Relaxed structures from a DFT study of the reaction Zn-O + HCl → Zn-Cl + H-O of one molecule with one Zn-O bond in amorphous Zn2SiO4

They can include metastable forms, forms that only their symmetry keeps from distorting, and reference structures, such as a clean host or a free molecule. Many lattices were held, and may come from another functional. Learned potentials proposed many of the starting structures, and made any amorphous part.

A cell of the film with the gas or its products, at a minimum along the reaction's path (1 Cl, 1 H, 64 O, 16 Si and 32 Zn atoms), relaxed in r2SCAN+rVV10:
114
Lattice="11.0656 0.1353 -0.1049 0.1391 10.9908 -0.0523 -0.1065 -0.0518 11.2857" pbc="T T T"
Zn 10.447 3.264 -0.091
Zn 9.004 7.811 -0.016
Zn 4.88 1.703 0.095
O 0.784 1.785 0.077
O 10.948 7.509 0.121
O 2.425 6.541 0.286
O 4.546 7.946 0.429
Zn 0.692 9.288 0.428
O 10.012 10.346 0.35
O 7.522 6.625 0.535
O 0.464 4.706 0.642
O 8.768 3.819 0.802
O 6.435 2.577 0.878
Zn 6.383 8.123 1.2
O 8.084 8.998 1.344
O 3.404 1.504 1.361
Zn 1.939 2.847 1.476
Zn 7.726 5.182 1.819
Si 9.177 10.101 1.756
Zn 3.403 8.254 2.024
O 1.688 9.131 2.078
O 8.391 0.519 2.291
O 3.007 4.379 2.427
Zn 10.757 4.816 2.382
Zn 6.923 1.758 2.558
O 4.666 10.402 2.598
Si 3.797 0.862 2.816
O 0.63 3.013 2.891
O 6.213 5.006 2.914
O 0.935 6.157 2.906
O 10.158 9.545 2.937
O 5.556 8.147 2.997
O 9.185 5.6 3.063
Zn 4.734 3.907 3.19
Zn 0.384 7.947 3.33
O 4.959 1.868 3.403
Si 2.387 5.566 3.382
Zn 1.006 10.498 3.385
O 3.358 6.875 3.46
O 2.559 0.615 3.811
Si 5.475 9.569 3.772
Zn 6.138 6.548 3.995
O 10.792 1.058 4.095
Zn 8.897 0.7 4.173
O 6.833 10.26 4.215
O 7.519 2.194 4.346
O 7.895 7.525 4.297
Si 0.332 2.409 4.385
Si 8.903 6.29 4.5
O 1.111 9.088 4.839
O 10.383 3.666 4.905
O 2.188 5.016 4.901
O 10.335 6.802 5.141
O 4.55 9.365 5.141
Zn 5.751 2.091 5.295
O 4.742 3.778 5.262
Zn 3.705 7.537 5.269
Zn 8.041 9.174 5.262
Zn 8.527 3.413 5.382
O 1.493 2.299 5.509
Zn 0.385 5.098 5.577
O 8.168 5.287 5.56
O 5.231 6.38 5.748
Zn 2.447 0.646 5.825
O 8.916 10.884 5.902
Zn 2.682 3.581 6.285
Si 5.051 4.913 6.408
Si 1.411 8.884 6.393
O 6.218 0.774 6.628
O 2.277 7.511 6.574
Zn 5.367 10.07 6.764
Si 7.809 0.796 6.963
O 3.619 1.815 7.014
O 8.416 2.315 7.046
Zn 9.994 7.394 7.014
O 2.259 10.142 7.005
O 8.352 8.4 7.064
O 6.227 4.337 7.365
O 1.033 4.704 7.394
O 0.122 8.734 7.41
O 3.764 4.856 7.462
Zn 7.834 5.379 7.516
Zn 10.021 10.268 7.839
O 9.717 5.759 7.964
Zn 2.473 6.219 8.022
O 6.045 9.09 8.185
O 8.149 0.087 8.376
Si 7.416 8.311 8.428
Si 11.011 4.94 8.497
Si 3.556 1.441 8.573
Zn 9.341 2.156 8.739
O 7.105 6.729 8.682
O 4.219 10.829 8.652
Zn 2.718 9.462 8.923
O 10.664 0.7 9.015
Zn 5.131 4.074 9.05
O 2.05 1.468 9.123
O 10.496 3.623 9.242
H 5.017 10.598 9.198
O 3.101 7.619 9.32
O 4.47 2.326 9.572
O 0.824 5.773 9.61
O 8.363 8.802 9.687
O 6.917 3.995 10.038
Si 0.912 0.763 10.063
O 4.563 5.617 10.26
Zn 6.535 5.912 10.315
O 1.612 10.239 10.347
Zn 8.411 10.769 10.313
O 8.392 1.808 10.461
Si 3.664 6.896 10.689
Cl 6.03 10.633 11.016
Si 7.539 3.004 11.155
Si 0.777 6.068 11.238

A cell of the film after the reaction (1 Cl, 1 H, 64 O, 16 Si and 32 Zn atoms), relaxed in r2SCAN+rVV10:
114
Lattice="11.0656 0.1353 -0.1049 0.1391 10.9908 -0.0523 -0.1065 -0.0518 11.2857" pbc="T T T"
Zn 10.454 3.297 -0.092
Zn 8.968 7.823 -0.052
Zn 4.914 1.622 0.046
O 0.814 1.834 0.091
O 10.91 7.557 0.134
O 2.386 6.574 0.287
O 4.509 7.94 0.389
O 9.953 10.377 0.393
O 7.48 6.634 0.466
Zn 0.64 9.328 0.458
O 0.419 4.755 0.645
O 6.425 2.601 0.827
O 8.758 3.829 0.786
Zn 6.345 8.158 1.13
O 3.441 1.502 1.341
O 8.092 8.918 1.387
Zn 1.977 2.84 1.466
Zn 7.715 5.226 1.776
Si 9.127 10.073 1.793
Zn 3.327 8.184 1.967
O 1.648 9.122 2.1
O 8.268 0.446 2.358
O 3.014 4.38 2.394
Zn 10.752 4.808 2.387
Zn 6.929 1.847 2.52
O 4.697 10.419 2.561
Si 3.826 0.874 2.802
O 0.684 3.041 2.895
O 6.225 5.008 2.904
O 0.923 6.156 2.925
O 5.544 8.125 2.942
O 9.17 5.581 3.05
O 10.105 9.541 2.991
Zn 4.739 3.915 3.165
O 4.984 1.883 3.396
Si 2.378 5.545 3.367
O 3.353 6.851 3.429
Zn 0.349 7.947 3.359
Zn 1.041 10.499 3.412
Si 5.371 9.509 3.743
O 2.593 0.622 3.806
O 10.823 1.086 4.042
Zn 6.122 6.554 3.981
Zn 8.937 0.808 4.146
O 7.895 7.529 4.25
O 7.548 2.265 4.305
Si 0.376 2.427 4.381
O 6.66 10.158 4.442
Si 8.893 6.29 4.476
O 10.419 3.687 4.886
O 2.204 4.989 4.888
O 1.059 9.102 4.862
O 10.32 6.816 5.123
Zn 8.229 9.191 5.11
O 4.371 9.324 5.056
Zn 5.797 2.131 5.288
O 4.737 3.78 5.25
Zn 3.624 7.495 5.258
Zn 8.566 3.452 5.39
O 1.51 2.269 5.529
Zn 0.408 5.133 5.567
O 8.161 5.314 5.56
O 5.197 6.39 5.729
Zn 2.485 0.599 5.841
O 8.927 10.899 5.814
Zn 2.725 3.526 6.27
Si 5.029 4.923 6.393
Si 1.369 8.883 6.414
Zn 5.671 10.044 6.368
O 6.295 0.861 6.647
O 2.205 7.487 6.556
Si 7.896 0.81 6.929
O 3.662 1.733 7.017
O 8.524 2.319 7.009
Zn 9.926 7.411 6.99
O 8.277 8.403 6.991
O 2.194 10.137 7.041
O 6.214 4.366 7.35
O 0.97 4.769 7.401
O 3.734 4.837 7.437
O 0.079 8.713 7.434
Zn 7.767 5.48 7.507
O 9.636 5.814 8.01
Zn 2.43 6.201 8.003
Zn 10.12 10.268 7.994
O 6.062 9.313 8.075
O 8.25 0.096 8.341
Si 7.375 8.401 8.37
Si 10.953 5.003 8.507
Si 3.642 1.336 8.581
O 6.929 6.849 8.616
Zn 9.38 2.184 8.733
H 5.111 10.247 8.678
O 4.21 10.753 8.806
O 10.722 0.762 9.047
Zn 5.126 4.04 9.032
Zn 2.717 9.47 8.962
O 2.144 1.454 9.177
O 10.482 3.672 9.253
O 3.073 7.6 9.29
O 4.573 2.272 9.53
O 0.767 5.834 9.617
O 8.34 8.832 9.637
O 6.928 4.048 10
Si 0.973 0.794 10.095
O 4.508 5.588 10.242
Zn 6.471 5.95 10.25
Zn 8.368 10.815 10.323
O 8.372 1.838 10.418
O 1.591 10.245 10.393
Si 3.624 6.881 10.659
Si 7.531 3.041 11.114
Cl 6.12 10.583 11.109
Si 0.73 6.111 11.242

A cell of the film after the gas was taken out (64 O, 16 Si and 32 Zn atoms), relaxed in r2SCAN+rVV10:
112
Lattice="11.0656 0.1353 -0.1049 0.1391 10.9908 -0.0523 -0.1065 -0.0518 11.2857" pbc="T T T"
Zn 10.398 3.27 -0.081
Zn 9.003 7.849 -0.05
Si 0.877 6.119 -0.031
O 0.747 1.795 0.067
Zn 4.656 2.006 0.084
O 10.948 7.511 0.148
O 2.425 6.534 0.299
O 4.539 7.99 0.449
Zn 0.769 9.261 0.432
O 10.104 10.318 0.371
O 7.572 6.649 0.578
O 0.434 4.703 0.654
O 6.396 2.245 0.793
O 8.678 3.68 0.814
O 7.936 9.219 1.109
Zn 6.384 8.097 1.241
O 3.352 1.513 1.375
Zn 1.872 2.853 1.485
Si 9.146 10.119 1.706
Zn 7.744 5.126 1.792
Zn 3.42 8.24 2.085
O 1.699 9.123 2.115
O 8.471 0.582 2.243
O 2.979 4.382 2.445
Zn 10.792 4.829 2.421
Zn 6.883 1.64 2.583
O 4.729 10.454 2.586
Si 3.8 0.877 2.824
O 6.163 5.03 2.803
O 0.591 2.995 2.904
O 0.949 6.177 2.911
O 10.026 9.448 2.903
O 5.529 8.182 3.017
O 9.176 5.537 3.055
Zn 4.713 3.927 3.208
Zn 0.328 7.946 3.337
O 4.941 1.907 3.401
Si 2.385 5.575 3.42
Zn 1.047 10.484 3.409
O 3.38 6.863 3.515
O 2.579 0.598 3.823
Si 5.514 9.617 3.795
Zn 6.119 6.535 3.948
Zn 8.904 0.669 4.144
O 10.809 1.02 4.103
O 6.932 10.266 4.099
O 7.885 7.5 4.229
O 7.501 2.167 4.338
Si 0.326 2.383 4.402
Si 8.885 6.267 4.473
O 1.069 9.072 4.832
O 10.374 3.628 4.941
O 2.159 4.999 4.921
O 10.319 6.772 5.112
Zn 8.002 9.139 5.248
O 4.649 9.444 5.196
Zn 5.728 2.115 5.313
Zn 8.507 3.401 5.348
O 4.772 3.819 5.256
Zn 3.795 7.631 5.3
O 1.507 2.3 5.498
O 8.135 5.273 5.529
Zn 0.362 5.071 5.609
O 5.28 6.407 5.734
Zn 2.486 0.671 5.845
O 8.932 10.862 5.874
Zn 2.668 3.6 6.333
Si 5.072 4.951 6.403
Si 1.431 8.897 6.382
O 6.216 0.753 6.572
O 2.318 7.536 6.552
Si 7.796 0.774 6.92
O 3.613 1.896 7.024
O 8.41 2.292 7.016
Zn 10.013 7.398 6.985
O 8.329 8.334 7.019
O 2.258 10.167 6.968
Zn 5.264 10.191 7.082
O 6.234 4.37 7.381
O 1.074 4.687 7.419
O 0.135 8.727 7.388
O 3.785 4.923 7.454
Zn 7.846 5.412 7.481
Zn 10.04 10.303 7.676
O 9.757 5.732 7.884
Zn 2.486 6.276 8.02
O 6.022 8.925 8.211
O 8.264 11.02 8.258
Si 7.448 8.276 8.43
Si 11.027 4.936 8.498
Si 3.499 1.425 8.57
Zn 9.34 2.187 8.687
O 4.225 10.915 8.682
O 7.251 6.685 8.782
Zn 5.082 4.13 9.026
Zn 2.907 9.543 8.999
O 10.583 0.646 9.072
O 1.954 1.495 9.069
O 10.469 3.634 9.251
O 3.079 7.649 9.351
O 4.312 2.44 9.578
O 0.805 5.775 9.628
O 8.452 8.82 9.631
Si 0.888 0.759 10.058
O 6.795 3.931 10.134
Zn 8.798 10.75 10.167
O 4.582 5.662 10.286
O 8.355 1.744 10.37
Zn 6.558 5.881 10.373
O 1.629 10.259 10.356
Si 3.661 6.929 10.709
Si 7.474 2.864 11.138

A cell of the film after the reaction (1 Cl, 1 H, 64 O, 16 Si and 32 Zn atoms), relaxed in r2SCAN+rVV10:
114
Lattice="11.0656 0.1353 -0.1049 0.1391 10.9908 -0.0523 -0.1065 -0.0518 11.2857" pbc="T T T"
Zn 4.875 1.632 0.013
O 0.746 1.756 0.117
O 10.999 7.491 0.109
O 2.443 6.456 0.237
O 9.78 10.003 0.293
O 7.58 6.865 0.401
O 4.48 7.967 0.404
Zn 0.738 9.233 0.437
O 0.466 4.674 0.604
O 8.736 3.871 0.743
O 6.441 2.481 0.815
Zn 6.295 8.255 1.058
O 3.414 1.494 1.315
Zn 1.953 2.853 1.442
Zn 7.765 5.331 1.667
Si 9.208 10.082 1.83
O 8.036 8.911 1.878
Zn 3.443 8.27 2.068
O 1.722 9.135 2.089
O 8.489 0.552 2.221
O 3.058 4.382 2.407
Zn 10.804 4.83 2.363
Zn 6.924 1.704 2.517
O 4.611 10.415 2.613
O 6.213 5.117 2.708
H 8.059 8.375 2.741
Si 3.784 0.896 2.796
O 0.672 3.04 2.875
O 9.217 5.677 2.925
O 1.003 6.156 2.869
O 10.273 9.57 2.92
O 5.549 8.209 2.959
Zn 4.821 3.923 3.103
O 4.976 1.886 3.352
Si 2.444 5.559 3.376
Zn 0.488 7.938 3.364
Zn 1.046 10.524 3.414
O 3.409 6.875 3.489
O 2.549 0.696 3.807
Si 5.462 9.617 3.787
Zn 6.087 6.568 3.904
O 10.79 1.097 4.055
O 7.956 7.61 4.102
O 6.853 10.32 4.099
Zn 8.902 0.776 4.162
O 7.522 2.245 4.272
Si 0.337 2.441 4.362
Si 8.924 6.332 4.375
O 10.372 3.721 4.83
O 1.12 9.107 4.847
O 2.215 5.005 4.888
O 10.362 6.805 5.028
O 4.811 3.823 5.182
O 4.627 9.414 5.199
Zn 5.755 2.102 5.256
Zn 8.522 3.462 5.329
Zn 3.759 7.615 5.301
Zn 7.959 9.23 5.251
O 8.128 5.357 5.41
O 1.45 2.336 5.527
Zn 0.413 5.103 5.55
O 5.29 6.413 5.692
O 8.884 10.887 5.828
Zn 2.417 0.694 5.859
Zn 2.699 3.596 6.294
Si 5.099 4.941 6.346
Si 1.398 8.925 6.414
O 6.24 0.812 6.588
O 2.289 7.555 6.555
Si 7.838 0.81 6.904
Zn 10.033 7.376 6.898
O 8.319 8.256 6.879
O 3.586 1.897 7.02
O 8.471 2.327 6.975
O 2.199 10.2 7.005
Zn 5.277 10.221 7.029
O 6.269 4.349 7.307
O 1.11 4.7 7.367
O 3.827 4.908 7.414
Zn 7.881 5.359 7.417
O 0.098 8.712 7.409
O 9.775 5.684 7.774
Zn 2.502 6.25 7.971
O 6.084 8.95 8.131
Zn 9.975 10.067 8.164
O 8.149 0.129 8.337
Si 7.477 8.237 8.294
Si 11.042 4.911 8.43
Si 3.541 1.404 8.566
O 4.214 10.868 8.606
Zn 9.398 2.113 8.669
O 7.284 6.674 8.693
Zn 5.128 4.065 8.992
Zn 2.887 9.533 8.986
O 10.642 0.635 9.107
O 2.029 1.494 9.164
O 10.514 3.605 9.188
O 3.065 7.631 9.307
O 8.594 8.825 9.408
O 4.449 2.343 9.557
O 0.771 5.778 9.568
O 6.875 4.009 10.033
Si 0.925 0.747 10.098
O 4.603 5.662 10.207
Zn 6.548 5.931 10.288
Zn 8.316 10.847 10.269
O 8.42 1.841 10.428
O 1.622 10.224 10.393
Si 3.65 6.894 10.651
Si 7.522 3.01 11.123
Zn 9.015 7.84 11.054
Cl 6.16 10.462 11.123
Zn 10.319 3.204 11.15
Si 0.792 6.026 11.196

A cell of the film after the reaction (1 Cl, 1 H, 64 O, 16 Si and 32 Zn atoms), relaxed in r2SCAN+rVV10:
114
Lattice="11.0656 0.1353 -0.1049 0.1391 10.9908 -0.0523 -0.1065 -0.0518 11.2857" pbc="T T T"
Zn 4.95 1.714 -0.03
O 0.83 1.801 0.043
O 10.976 7.558 0.053
Zn 9.063 7.713 0.096
O 10.004 10.319 0.233
O 2.453 6.6 0.273
O 4.593 7.979 0.415
Zn 0.763 9.348 0.355
O 7.516 6.619 0.515
O 0.478 4.764 0.585
O 6.516 2.586 0.795
O 8.811 3.907 0.761
Zn 6.4 8.113 1.234
O 3.496 1.52 1.282
O 8.128 8.968 1.315
Zn 2.004 2.84 1.435
Si 9.206 10.109 1.681
Zn 7.755 5.183 1.822
Zn 3.454 8.305 2.016
O 1.737 9.175 2.009
O 8.44 0.533 2.208
Zn 10.807 4.838 2.338
O 3.042 4.41 2.375
Zn 6.952 1.761 2.497
O 4.746 10.43 2.567
Si 3.86 0.885 2.748
O 0.655 3.015 2.815
O 10.229 9.569 2.822
O 6.231 5.036 2.876
O 0.984 6.181 2.859
O 9.239 5.655 3.01
O 5.602 8.186 3.02
Zn 4.76 3.92 3.144
Si 2.44 5.602 3.343
Zn 0.452 7.974 3.258
Zn 1.052 10.527 3.345
O 5.014 1.892 3.354
O 3.402 6.917 3.439
O 2.598 0.657 3.72
Si 5.545 9.627 3.778
O 10.798 1.071 4.048
Zn 6.19 6.564 3.976
Zn 8.897 0.659 4.132
O 6.948 10.282 4.149
O 7.549 2.173 4.297
Si 0.36 2.418 4.316
O 7.944 7.534 4.295
Si 8.956 6.298 4.47
O 10.419 3.688 4.832
O 1.142 9.088 4.764
O 2.237 5.035 4.853
O 10.382 6.802 5.117
O 4.626 9.466 5.142
O 4.767 3.804 5.188
Zn 3.82 7.623 5.245
Zn 5.785 2.116 5.29
Zn 8.572 3.393 5.29
Zn 8.028 9.167 5.295
O 1.524 2.33 5.435
Zn 0.44 5.106 5.522
O 8.222 5.265 5.502
O 5.302 6.392 5.713
Zn 2.504 0.695 5.762
O 8.98 10.866 5.908
Zn 2.726 3.609 6.245
Si 5.113 4.915 6.345
Si 1.458 8.922 6.326
O 2.366 7.579 6.524
O 6.29 0.782 6.607
O 3.661 1.904 6.941
O 2.225 10.227 6.909
Zn 5.23 10.241 6.944
Si 7.862 0.773 6.977
O 8.492 2.292 7.007
Zn 10.043 7.392 6.978
O 8.377 8.352 7.077
O 6.279 4.239 7.253
O 1.122 4.767 7.338
O 0.153 8.741 7.328
O 3.848 4.906 7.426
Zn 7.928 5.206 7.47
Zn 10.174 10.382 7.683
O 9.775 5.746 7.928
O 5.888 8.808 7.943
Zn 2.587 6.3 7.967
Si 7.262 8.12 8.244
O 8.353 11.006 8.322
Si 3.596 1.44 8.498
O 4.242 10.898 8.545
Zn 9.507 2.279 8.609
Si 0.051 4.857 8.554
O 7.102 6.548 8.564
Zn 2.949 9.551 8.94
O 10.7 0.744 8.986
Zn 5.153 4.095 8.968
O 2.075 1.565 9.056
O 10.656 3.664 9.205
O 3.139 7.673 9.313
O 4.488 2.375 9.503
O 0.891 5.849 9.561
O 7.975 8.643 9.717
Si 0.988 0.817 10.002
O 6.945 4.039 9.966
O 4.575 5.648 10.234
H 7.276 9.155 10.191
Zn 8.486 0.067 10.317
Zn 6.527 5.929 10.29
O 1.668 10.289 10.281
O 8.559 2.001 10.364
Si 3.696 6.938 10.671
Cl 6.245 10.701 10.969
Si 7.599 3.097 11.098
Zn 10.395 3.242 11.153
Si 0.82 6.113 11.19

A cell of the film after the gas was taken out (64 O, 16 Si and 32 Zn atoms), relaxed in r2SCAN+rVV10:
112
Lattice="11.0656 0.1353 -0.1049 0.1391 10.9908 -0.0523 -0.1065 -0.0518 11.2857" pbc="T T T"
Zn 9.043 7.911 -0.079
Si 0.861 6.101 0.023
O 2.443 6.454 0.279
O 10.987 7.513 0.404
O 4.537 7.985 0.367
Zn 0.856 9.386 0.448
O 10.133 10.281 0.351
O 7.627 6.645 0.465
O 6.424 2.106 0.563
O 0.404 4.664 0.637
O 8.648 3.658 0.821
Zn 6.415 8.049 1.144
O 3.452 1.494 1.177
O 8.007 9.148 1.204
Zn 1.957 2.803 1.383
Zn 7.805 5.167 1.738
Si 9.197 10.113 1.705
Zn 3.494 8.236 2.043
O 1.739 9.081 2.15
O 8.528 0.576 2.209
Zn 6.936 1.682 2.409
O 3.045 4.342 2.375
Zn 10.786 4.723 2.426
O 4.74 10.43 2.457
Si 3.845 0.891 2.638
Zn 0.222 7.794 2.677
O 6.232 5.05 2.759
O 0.701 2.97 2.855
O 0.98 6.08 2.872
O 5.582 8.166 2.919
O 10.16 9.461 2.88
O 9.256 5.685 2.981
Zn 4.793 3.909 3.082
O 5.019 1.888 3.244
Si 2.439 5.52 3.348
O 3.414 6.825 3.412
Zn 1.051 10.431 3.464
O 2.59 0.709 3.607
Si 5.543 9.618 3.668
Zn 6.206 6.55 3.905
O 6.935 10.294 4.023
Zn 8.929 0.789 4.103
O 10.829 1.064 4.067
O 7.559 2.261 4.183
O 7.933 7.56 4.241
Si 0.409 2.398 4.362
Si 8.969 6.344 4.443
O 10.467 3.689 4.865
O 2.233 4.954 4.857
O 4.638 9.418 5.033
Zn 5.813 2.047 5.138
O 10.385 6.837 5.116
O 4.822 3.748 5.201
Zn 3.81 7.602 5.174
Zn 8.01 9.209 5.219
Zn 8.58 3.441 5.279
O 1.564 9.935 5.314
O 8.194 5.307 5.443
O 1.562 2.283 5.501
Zn 0.463 5.149 5.59
O 5.296 6.383 5.641
Zn 2.504 0.583 5.667
O 8.941 10.92 5.81
Zn 2.825 3.514 6.184
Si 5.115 4.925 6.319
O 2.279 7.518 6.353
O 6.22 0.737 6.474
Si 1.782 9.049 6.643
Si 7.782 0.806 6.872
O 8.41 2.326 6.926
Zn 5.066 10.194 6.892
O 3.677 1.525 6.996
Zn 10.178 7.549 6.953
O 8.467 8.505 7.037
O 6.284 4.436 7.328
O 3.794 4.872 7.321
Zn 7.855 5.553 7.377
O 2.985 9.834 7.424
O 1.081 4.893 7.452
O 0.349 8.872 7.453
Zn 10.044 10.332 7.528
O 9.729 5.885 7.839
Zn 2.55 6.294 7.878
O 6.065 9.159 8.098
O 8.143 0.102 8.266
Si 7.455 8.434 8.377
Si 10.979 5.085 8.487
Si 3.472 1.427 8.611
Zn 9.413 2.226 8.565
O 7.168 6.837 8.643
O 1.87 1.417 8.88
Zn 5.139 4.145 8.974
O 10.572 0.599 9.052
O 10.459 3.72 9.158
O 3.126 7.548 9.322
Zn 3.272 9.517 9.353
O 4.178 0.193 9.468
O 4.103 2.666 9.467
O 0.608 5.94 9.693
O 8.401 8.906 9.656
Si 0.903 0.737 9.991
O 6.894 3.94 10.019
Zn 8.936 10.826 10.091
Zn 6.652 5.892 10.23
O 8.533 1.827 10.319
O 4.673 5.621 10.292
O 1.685 10.276 10.372
Si 3.685 6.83 10.685
Zn 4.652 1.487 10.994
Si 7.511 2.863 11.05
Zn 10.28 3.198 11.113
O 0.669 1.754 11.259

A cell of the film after the gas was taken out (64 O, 16 Si and 32 Zn atoms), relaxed in r2SCAN+rVV10:
112
Lattice="11.0656 0.1353 -0.1049 0.1391 10.9908 -0.0523 -0.1065 -0.0518 11.2857" pbc="T T T"
Zn 9.056 7.878 -0.108
O 0.792 1.812 0.023
Zn 4.704 2.003 0.038
O 11 7.525 0.097
O 2.476 6.549 0.249
O 10.158 10.328 0.347
O 4.583 8.011 0.409
Zn 0.821 9.274 0.397
O 7.625 6.675 0.522
O 0.486 4.716 0.604
O 6.446 2.249 0.739
O 8.721 3.707 0.776
O 7.973 9.247 1.043
Zn 6.431 8.111 1.199
O 3.393 1.531 1.329
Zn 1.918 2.885 1.429
Zn 7.787 5.157 1.743
Si 9.182 10.128 1.669
Zn 3.463 8.259 2.045
O 1.738 9.137 2.085
O 8.516 0.596 2.201
O 3.027 4.406 2.397
Zn 10.834 4.847 2.368
Zn 6.922 1.642 2.534
O 4.769 10.474 2.541
Si 3.842 0.898 2.778
O 6.206 5.061 2.755
O 0.643 3.019 2.856
O 0.993 6.196 2.866
O 10.037 9.442 2.874
O 9.221 5.562 3.007
O 5.575 8.203 2.974
Zn 4.761 3.951 3.16
O 4.986 1.929 3.349
Zn 0.353 7.958 3.31
Si 2.43 5.595 3.374
Zn 1.099 10.501 3.374
O 3.425 6.884 3.475
O 2.627 0.619 3.783
Si 5.558 9.638 3.751
Zn 6.156 6.555 3.914
O 10.855 1.039 4.044
O 6.973 10.296 4.048
Zn 8.95 0.702 4.101
O 7.926 7.519 4.187
O 7.547 2.194 4.282
Si 0.373 2.401 4.35
Si 8.928 6.288 4.425
O 1.097 9.096 4.8
O 10.419 3.647 4.886
O 2.205 5.014 4.873
O 10.365 6.793 5.062
O 4.825 3.843 5.212
Zn 8.069 9.168 5.179
O 4.697 9.466 5.155
Zn 5.78 2.138 5.256
Zn 8.553 3.422 5.297
Zn 3.838 7.657 5.26
O 1.546 2.314 5.455
O 8.182 5.293 5.484
Zn 0.407 5.087 5.558
O 5.321 6.43 5.697
Zn 2.527 0.686 5.806
O 8.973 10.89 5.829
Zn 2.709 3.616 6.286
Si 1.471 8.915 6.347
Si 5.117 4.971 6.365
O 6.26 0.784 6.526
O 2.359 7.552 6.507
Si 7.841 0.804 6.875
Zn 10.065 7.408 6.938
O 2.305 10.182 6.93
O 3.652 1.915 6.981
O 8.458 2.321 6.967
O 8.397 8.375 6.967
Zn 5.318 10.219 7.046
O 6.28 4.398 7.346
O 1.122 4.7 7.366
O 3.829 4.937 7.413
Zn 7.9 5.424 7.438
O 0.183 8.737 7.36
Zn 10.049 10.278 7.656
O 9.809 5.741 7.834
Zn 2.535 6.294 7.977
O 6.093 8.961 8.174
O 8.163 0.069 8.272
Si 7.519 8.309 8.38
Si 3.538 1.442 8.526
Zn 9.401 2.195 8.631
Si 0.014 4.812 8.553
O 4.27 10.934 8.64
O 7.324 6.718 8.735
O 10.623 0.644 9.043
O 1.99 1.504 9.021
Zn 5.125 4.143 8.989
Zn 2.947 9.564 8.955
O 10.524 3.645 9.201
O 3.13 7.671 9.305
O 4.346 2.457 9.538
O 0.859 5.788 9.576
O 8.545 8.854 9.565
Si 0.931 0.769 10.02
O 6.84 3.949 10.09
Zn 8.874 10.787 10.134
O 4.639 5.69 10.237
O 8.428 1.778 10.333
Zn 6.615 5.903 10.315
O 1.681 10.275 10.324
Si 3.712 6.951 10.663
Si 7.524 2.885 11.096
Zn 10.331 3.231 11.156
Si 0.822 6.082 11.204

A cell of the film with the gas or its products, at a minimum along the reaction's path (1 Cl, 1 H, 64 O, 16 Si and 32 Zn atoms), relaxed in r2SCAN+rVV10:
114
Lattice="10.7586 0.0829 0.1027 0.0851 10.853 0.1202 0.1073 0.1251 11.2043" pbc="T T T"
Zn 6.735 6.221 0.136
O 2.911 9.09 0.2
O 0.1 7.755 0.323
O 8.743 3.364 0.397
Zn 0.725 4.445 0.669
Zn 3.257 7.183 0.777
O 7.298 0.59 1.03
Zn 5.334 0.892 0.966
Zn 2.458 1.938 0.969
Si 8.4 10.147 1.153
O 4.301 4.896 1.331
Zn 5.801 8.601 1.598
O 1.98 0.167 1.71
Zn 6.001 3.726 1.712
O 1.935 5.894 1.722
Si 3.066 9.763 1.675
O 7.071 5.433 1.837
O 7.657 8.877 1.836
O 4.645 10.108 1.901
Si 9.091 3.367 1.973
Zn 0.752 7.387 2.2
O 2.195 3.402 2.258
O 10.129 4.605 2.275
O 9.531 10.456 2.276
O 4.967 2.201 2.408
Si 3.056 4.815 2.377
Zn 0.329 0.366 2.645
O 2.635 8.471 2.621
O 10.023 2.126 2.698
O 7.689 3.003 2.759
Zn 8.064 1.097 2.997
O 5.555 7.178 2.959
Si 6.806 6.083 3.291
Zn 0.556 3.351 3.372
Zn 8.642 8.764 3.61
H 5.318 7.549 3.842
O 10.525 8.212 3.759
Si 4.927 1.616 3.902
O 3.375 5.159 3.909
O 7.939 6.98 4.039
O 6.273 0.617 4.056
O 3.558 0.803 4.07
O 6.377 4.971 4.369
O 1.035 0.441 4.489
Zn 3.078 8.07 4.459
O 8.484 10.413 4.915
O 5.103 2.669 5.108
O 1.624 7.022 5.099
Si 2.506 0.256 5.191
O 0.666 3.822 5.172
Si 0.2 7.796 5.206
Si 7.016 0.153 5.496
Zn 4.759 4.893 5.503
Zn 2.038 5.175 5.454
Zn 7.012 3.313 5.577
O 8.811 4.062 5.65
O 3.03 9.576 5.635
Zn 10.162 0.19 5.688
Zn 8.309 5.966 5.698
Cl 4.964 7.327 5.685
O 9.984 6.859 6.084
O 0.198 9.166 6.081
Si 10.214 3.53 6.307
O 7.351 1.477 6.387
O 10.087 1.922 6.534
O 6.123 10.13 6.535
O 2.758 1.023 6.593
O 3.248 4.283 6.627
Zn 3.984 2.541 6.778
O 6.012 4.3 7.061
Zn 4.322 9.219 7.07
O 7.821 6.065 7.641
O 10.517 4.286 7.732
Zn 10.686 6.194 7.76
Zn 8.714 1.765 7.931
O 1.851 6.124 7.938
Zn 5.841 0.505 8.049
Zn 10.848 9.197 8.11
O 9.3 10.334 8.215
Si 6.905 4.834 8.28
O 4.133 7.655 8.35
Zn 2.298 4.204 8.357
O 4.87 2.13 8.507
Zn 2.729 0.562 8.603
O 1.728 2.377 8.691
O 4.383 10.296 8.745
O 7.888 3.627 8.814
Si 2.631 7.258 8.813
O 1.75 8.644 8.845
Zn 7.938 7.461 8.878
O 10.051 7.585 9.022
O 7.361 0.812 9.3
O 7.085 9.095 9.287
Si 8.245 10.234 9.431
O 9.881 2.093 9.549
O 6.199 5.54 9.598
Zn 9.618 4.083 9.672
Si 0.689 1.838 9.819
Zn 4.979 8.79 9.795
O 1.123 0.262 9.852
O 3.58 3.892 9.909
Si 4.576 2.627 10.028
O 2.804 6.565 10.282
Zn 4.443 5.491 10.435
O 10.692 5.514 10.482
Zn 7.724 2.311 10.584
Si 10.085 7.029 10.6
Zn 1.231 9.347 10.641
O 8.502 7.02 10.832
O 9.054 10.047 10.849
O 3.899 1.414 10.919
O 5.901 2.944 10.976
O 0.969 2.671 11.213
O 5.303 7.627 11.326
